First-principles data

## non-crystalline Ni54Al36N10, quenched melt, initial moments set parallel
r2SCAN on PBEsol geometries results
remark: this functional tends to overestimate metals' moments; a learned potential made the glass
mean size of an atom's magnetic moment: 0.01 μB
largest size of an atom's magnetic moment: 0.66 μB

## Al3Ti (titanium trialuminide) (I4/mmm), randomly distributed Ti_Al substitutional defects, D022 (TiAl3-type), site fraction 12.0 per 100, equivalent to 16% of Al sites, ferromagnetic initial spin configuration
LDA on PBEsol geometries results
remark: from only two cells; relaxed without spin
mean size of an atom's magnetic moment: 0.00 μB
largest size of an atom's magnetic moment: 0.00 μB